First-principles data

Q: What does DFT-HSE06 give for the (001) surface of Mg5Ga2 (C2/c) (11.3 Å film)?
A: The calculated E_gap is 0.0 eV.